Calculated properties

Crystal; Space group; Case; Method; Result
Ag3VTe4; P-43m; (110) biaxial strain, ε = -2%; GGA-PBEsol; "strain energy 2.544 meV atom⁻¹; avg. in-plane stress (+ = tension) -0.661 GPa"
InAl2NAs2; P3m1; (0001) biaxial strain, ε = -0.5%; PET-OMat-S (machine-learned potential); "strain energy 0.565 meV atom⁻¹; avg. in-plane stress (+ = tension) -0.858 GPa"
AgZn2InO4; I-42m; -1% uniaxial strain along [110]; GGA-PBEsol; "strain energy 0.307 meV atom⁻¹; uniaxial stress σ (positive in tension) -0.720 GPa"
rock-salt burnt lime; Fm-3m; +3% [110]/[001] shear strain; r²SCAN; "strain energy 3.069 meV atom⁻¹; τ_shear 2.349 GPa"